Computed values

- NiAl in Pm-3m, in uniaxial strain normal to (111), lateral lattice held: r²SCAN (remark: past the first instability in r2SCAN) volume strain εV in tension at ε = 33% 33.0 %, volume strain εV in tension at ε = 36% 36.0 %
- amorphous Si3N4 with 4.3 NH2 and 4.3 NH per nm², etch step (*N)3Si(NH2) + HF(g) + NH3(g) → (*N)3SiF + NH3(g) + NH3(g) (HF replacing NH2, with NH3 as the proton's relay), at the Si that starts bonded to N at 1.72, N at 1.75, N at 1.77 and N at 1.77 Å, whose 1.72 Å bond breaks, 1.16 nm² cell: r²SCAN+rVV10 (remark: one patch of a glass that a learned potential made; one site of one small amorphous model; the surface is metastable, as it has a lower form) ZPE correction to the transition-state energy relative to the separated reactants 0.17 eV
- the gas-phase ion-pair formation e⁻ + CI2 → CI⁺ + I⁻ + e⁻: ωB97M-V//ωB97X-D3(BJ) (remark: not checked against measurements) Eth (thermochemical, 0 K) 7.62 eV
- indium phosphide in No. 216, constant hydrostatic P = 4 GPa, tension ∥ [111], other σij relaxed, σ and ε referenced to the state under P alone: HSE06 on r²SCAN geometries (remark: not checked against measurements; in r2SCAN an instability sets in before the peak) ideal tensile strength estimated at the r2SCAN peak strain 17.6 GPa
- hydroxylated (-111) surface of monoclinic HfO2 with 2.3 terminal and 2.3 bridging OH groups per nm², N atom (in C10H24MoN3; bonded to 2 C and Mo, and to Hf of the surface) of the adsorbed product of the step O-H* + Mo(NtBu)2(NMe2)2 → O-Mo(NtBu)2(NMe2)* + HNMe2, adsorbate coverage of 0.76 per nm²: PBEsol ΔSCF on r²SCAN+rVV10 geometries (remark: not checked against measurements; the product may have lower forms) core-level N 1s binding-energy shift (relative to N bonded to 2 C and Mo in gaseous Mo(NtBu)2(NMe2)2) 0.21 eV
- B19 AuCd in No. 51: r²SCAN + SOC (remark: not checked against measurements) G/A (ballistic) across (001) 0.761 ×10¹⁵ S/m², G/A (ballistic) across (100) 0.802 ×10¹⁵ S/m², G/A (ballistic) across (010) 0.802 ×10¹⁵ S/m², G/A (ballistic) across (110) 0.802 ×10¹⁵ S/m², G/A (ballistic) across (101) 0.798 ×10¹⁵ S/m², G/A (ballistic) across (011) 0.780 ×10¹⁵ S/m²
- aluminum nitride, C substitutional on N complexed with a Ti substitutional on Al, most stable geometry for each charge state: HSE (remark: not checked against measurements) hydrostatic strain-induced shift in formation energy for charge state q = -1 at ΔV/V = -1.5%, with EF at the valence band maximum 174 meV, hydrostatic strain-induced shift in formation energy for charge state q = -1 at ΔV/V = +1.5%, with EF at the valence band maximum -172 meV, E_form(ε_biax = -2%) − E_form(ε_biax = 0), (001) plane, q = -1, EF = EV 587 meV, E_form(ε_biax = +2%) − E_form(ε_biax = 0), (001) plane, q = -1, EF = EV -635 meV, ΔE_form (-1% strain, uniaxial stress ∥ [100], q = -1, EF at VBM, most stable orientation) 102 meV, ΔE_form (+1% strain, uniaxial stress ∥ [100], q = -1, EF at VBM, most stable orientation) -130 meV
- pristine W(110), intact adsorbed HCOOH, adsorbate coverage of 0.88 per nm²: r²SCAN on r²SCAN+rVV10 geometries work function after adsorption 4.38 eV
- unpassivated Si(111)-2×2 surface with silicon adatoms, neutral Ge atom on Si's site, surface supercell of 1.54 nm²: r²SCAN+rVV10 mean length of the Ge atom's bonds to the host (in an adatom's place) 2.55 Å, mean length of the Ge atom's bonds to the host (in the top atomic layer (a site that bears an adatom)) 2.47 Å, mean length of the Ge atom's bonds to the host (in the top atomic layer (a threefold site)) 2.42 Å, average germanium–host bond length (germanium in the second atomic layer) 2.44 angstrom, average bond length between Ge in the third atomic layer and its host neighbors 2.41 angstrom, average Ge–host bond length for Ge in the sixth atomic layer 2.39 angstrom
- Hf(NEtMe)4 adsorbed on amorphous InGaZnO4 with 6.9 OH per nm², not dissociated, surface concentration 0.43E14 cm-2: r²SCAN+rVV10 (remark: one small patch, and a learned potential made the glass; the surface is metastable, as it has a lower form; at best metastable, as a reacted form is lower in r2SCAN+rVV10) slab deformation energy 1.37 eV, adsorbate strain energy (distortion/interaction analysis) 1.40 eV, interaction energy of the deformed adsorbate and surface -5.36 eV, dispersion component of the adsorption energy from the nonlocal correlation functional -1.05 eV
- amorphous TiO2 surface bearing 4.1 OH groups per nm², reaction TiCl4 → TiCl3* + Cl*, surface cell area 1.46 nm², p = 10 Pa: transition-state theory on HSE06-D3(BJ)//r²SCAN+rVV10 (remark: r2SCAN+rVV10 missed its lab check on sticking probabilities; one patch of a glass that a learned potential made; the adsorbed molecule has a nearly broken bond; the product can fall back, so it assumes a further step that takes 1 s; with estimated vibrations) log10(net TOF / s⁻¹) at 150 °C, without competing reactions -4.7, log10(net TOF / s⁻¹) at 250 °C, without competing reactions -3.8, log10(net TOF / s⁻¹) at 350 °C, without competing reactions -3.4, log10(net TOF / s⁻¹) at 450 °C, without competing reactions -4.4
- cubic diamond (carbon), Cu at a substitutional site, charge 0, spin 3/2, about Td symmetry, nucleus: C with 4 C at 1.53 to 1.54 Å, 5.05 Å from the atom with the most spin, mean of 12 alike: DD-PBE0 on HSE06 geometries ¹³C isotropic hyperfine parameter a_iso 1.48 MHz, ¹³C anisotropic hyperfine parameter b (A∥ = a + 2b) 0.42 MHz, N↑ − N↓ in the atom's Voronoi cell 0.007 electrons